Calculated properties

## Al1 N1 Ti2 in P6_3/mmc, no. 194, oxygen in an interstitial position (O_i), lowest-energy site, O coordinated by 3 Al and 2 Ti, relative to gas-phase O2
r²SCAN+rVV10 on rescaled r²SCAN geometries results
remark: not checked against measurements
heat of solution without zero-point correction: -3.90 eV
dissolution energy with r2SCAN zero-point correction: -3.87 eV

## TiC in Fm-3m, interstitial Rh
r2SCAN results
remark: not checked against measurements; it pushes an atom of C off its site
heat of solution of Rh from bulk rhodium: 6.89 eV

## rhodium aluminide in Pm-3m, no. 221, yttrium-on-rhodium substitution (YRh), chemical potentials bounded by the elemental phases or spontaneous vacancy formation, competing compounds not considered
RPBE on r²SCAN geometries results
remark: not checked against measurements; may not be converged with the cell's size
solution energy of Y under Rh-rich conditions, relative to bulk Y: 3.50 eV
solution energy of Y under Al-rich conditions, relative to bulk Y: 1.92 eV

## Ta2AlC in P63/mmc, Zn on Ta's site
r2SCAN results
remark: not checked against measurements
solution energy of Zn relative to bulk Zn and bulk Ta: 2.68 eV

## interstitial Ga in amorphous Ir45Ta55, inserted into the largest voids, then relaxed, average over sites
RPBE on r²SCAN geometries results
remark: not checked against measurements; a learned potential made the glass
insertion energy relative to bulk Ga: -0.12 eV
E_sol at the saddle point of the easiest hop, referenced to bulk Ga: 1.24 eV

## niobium trialuminide in I4/mmm, no. 139, rhenium-on-niobium substitution (ReNb), chemical potentials bounded by the elemental phases or spontaneous vacancy formation, competing compounds not considered
RPBE on r²SCAN geometries results
remark: not checked against measurements
solution energy of Re under Nb-rich conditions, relative to bulk Re: 1.24 eV
solution energy of Re under Al-rich conditions, relative to bulk Re: -0.43 eV

## Mo3Si in Pm-3n, Ge on Mo's site, rich limits set by the pure elements or spontaneous vacancies, ignoring other compounds
PBEsol on r²SCAN geometries results
remark: not checked against measurements
solution energy of Ge under Mo-rich conditions, relative to bulk Ge: 1.91 eV
solution energy of Ge under Si-rich conditions, relative to bulk Ge: 1.42 eV

## tantalum hemicarbide in P-3m1, no. 164, iridium-on-tantalum substitution (IrTa)
PBEsol on r²SCAN geometries results
remark: not checked against measurements
solution energy of Ir relative to bulk Ir and bulk Ta: 1.75 eV

## hafnium monocarbide in Fm-3m, no. 225, titanium in an interstitial position (Ti_i)
optB86b-vdW on r²SCAN geometries results
remark: not checked against measurements
heat of solution of Ti from bulk titanium: 7.15 eV

## cobalt monosilicide in P2_13, no. 198, bound Cl–vacancy pair, with the vacancy on the Si site,, Cl coordinated by 7 Co and 3 Si, vacancy formation energy included, Cl from HCl releasing H2, removed Si referenced to elemental Si
r²SCAN+rVV10 on rescaled r²SCAN geometries results
remark: not checked against measurements
heat of solution without zero-point correction: 5.58 eV
dissolution energy with r2SCAN zero-point correction: 5.58 eV

## zirconium diboride in P6/mmm, no. 191, lanthanum-on-zirconium substitution (LaZr), chemical potentials bounded by the elemental phases or spontaneous vacancy formation, competing compounds not considered
r2SCAN results
remark: not checked against measurements; may not be converged with the cell's size
solution energy of La under Zr-rich conditions, relative to bulk La: 4.29 eV
solution energy of La under B-rich conditions, relative to bulk La: 1.09 eV

## an extra Ni atom in amorphous GeS2, charge +1, Fermi level at mid-gap, mean over cells' lowest sites
HSE06 on r²SCAN geometries results
remark: not checked against measurements; a learned potential made the glass; the guest binds to a flaw of the glass in some cells
formation energy with μ_Ni set to the energy of an isolated Ni atom: -3.35 eV

## trinickel silicide in Pm-3m, no. 221, sodium-on-nickel substitution (NaNi), chemical potentials bounded by the elemental phases or spontaneous vacancy formation, competing compounds not considered
r2SCAN results
remark: not checked against measurements
solution energy of Na under Ni-rich conditions, relative to bulk Na: 3.09 eV
solution energy of Na under Si-rich conditions, relative to bulk Na: 2.51 eV

## interstitial Mo in amorphous La2Si2O7, charge q = +5, E_F − E_VBM = E_g/2, mean of the per-cell minimum-energy sites
PBEsol on r²SCAN geometries results
remark: not checked against measurements; a learned potential made the glass
insertion energy relative to bulk Mo: 0.84 eV
formation energy with μ_Mo set to the energy of an isolated Mo atom: -6.27 eV

## hafnium diboride in P6/mmm, no. 191, fluorine in an interstitial position (F_i), lowest-energy site, F coordinated by 3 Hf and 8 B, relative to gas-phase F2
r2SCAN results
remark: not checked against measurements
heat of solution without zero-point correction: 3.08 eV
ZPE-corrected solution energy: 3.15 eV

## titanium disilicide in Cmcm, no. 63, rhenium-on-titanium substitution (ReTi), chemical potentials bounded by the elemental phases or spontaneous vacancy formation, competing compounds not considered
r2SCAN results
remark: not checked against measurements
solution energy of Re under Ti-rich conditions, relative to bulk Re: 2.15 eV
solution energy of Re under Si-rich conditions, relative to bulk Re: 0.74 eV

## interstitial Na in amorphous Sc2O3, charge q = +1, E_F − E_VBM = E_g/2, mean of the per-cell minimum-energy sites
PBEsol on r²SCAN geometries results
remark: not checked against measurements; a learned potential made the glass
insertion energy relative to bulk Na: -1.02 eV
formation energy with μ_Na set to the energy of an isolated Na atom: -2.17 eV

## interstitial La in amorphous ZrSiO4, charge q = +2, E_F − E_VBM = E_g/2, mean of the per-cell minimum-energy sites
r²SCAN+rVV10 on r²SCAN geometries results
remark: not checked against measurements; a learned potential made the glass; charge or spin leaves the guest in some cells
insertion energy relative to bulk La: -5.28 eV
formation energy with μ_La set to the energy of an isolated La atom: -9.50 eV

## GeSe2 glass, one Ne atom, most stable site in a single supercell, center 3.36 Å from the nearest unperturbed host atom, shortest guest–host distance d(Ne–Se) = 3.37 Å
r²SCAN on r²SCAN+rVV10 geometries results
remark: not checked against measurements; a learned potential made the glass
energy of solution from the gas phase (negative if energetically favourable): -0.05 eV

## V2AlC in P63/mmc, interstitial Sb
RPBE on r²SCAN geometries results
remark: not checked against measurements; it pushes an atom of Al off its site
heat of solution of Sb from bulk antimony: 4.21 eV

## molybdenum disilicide in I4/mmm, no. 139, osmium-on-silicon substitution (OsSi)
PBEsol on r²SCAN geometries results
remark: not checked against measurements; may not be converged with the cell's size
solution energy of Os relative to bulk Os and bulk Si: 4.19 eV

## niobium diboride in P6/mmm, no. 191, bound O–vacancy pair, with the vacancy on the Nb site,, relative to the defect-free crystal, O adjacent to 2 B, H2O as O source and H2 as by-product, pure Nb as reservoir for the removed Nb
r²SCAN+rVV10 on rescaled r²SCAN geometries results
remark: not checked against measurements; the real crystal is probably full of vacancies, unlike this ideal one
heat of solution without zero-point correction: 4.28 eV
dissolution energy with r2SCAN zero-point correction: 4.09 eV

## Ni2Si in Pnma, interstitial Ti
r2SCAN results
remark: not checked against measurements; it pushes an atom of Ni off its site
heat of solution of Ti from bulk titanium: 2.88 eV

## interstitial Mo in amorphous Y2O3, charge q = +6, E_F − E_VBM = E_g/2, mean of the per-cell minimum-energy sites
PBEsol on r²SCAN geometries results
remark: not checked against measurements; a learned potential made the glass; the glass settled further in some cells
insertion energy relative to bulk Mo: 2.09 eV
formation energy with μ_Mo set to the energy of an isolated Mo atom: -5.03 eV